Calculated properties

| Compound | System | Theory | Remark | Result |
|---|---|---|---|---|
| freestanding (011)-oriented Hf0.5Zr0.5O2 thin film 8 cation layers thick, cut from the ferroelectric orthorhombic Pca2_1 phase | P ∥ c, alt. Hf/Zr planes, O swapped for NH on both sides, 1 per side per 37 Å² | HSE06 on r²SCAN+rVV10 geometries | this method missed its lab check; it may have no barrier to the lower form; sensitive to the arrangement of H; only metastable; the k-mesh can miss a band edge | ionisation energy I from bulk Ev at the surface with positive bound charge 6.22 eV; ionization energy from the bulk VBM at the negative polar surface 7.43 eV |
| F⁻ attack on a Si(OH)2F-OSi(OH)3 cluster representing SiO2 with Si–O bond rupture in aqueous medium | 6 extra explicit H2O, [etchant] = 1 M, associative pathway | ωB97M-V/SMD//B3LYP-D4 | this method missed its lab check | Gibbs free energy of the reactant complex relative to the separated reactants at 25 °C -13.0 kJ mol⁻¹; free energy of the Si–F bond-forming transition state TS1 relative to the isolated reactants at 25 °C 9.5 kJ mol⁻¹; ΔG of the adduct intermediate with respect to the separate reactants at 25 °C -20.6 kJ mol⁻¹; G(TS2) − G(separated reactants) for the Si–O bond-breaking step at 25 °C 39.5 kJ mol⁻¹; Gibbs free energy change from the separated reactants to the product complex at 25 °C -9.2 kJ mol⁻¹ |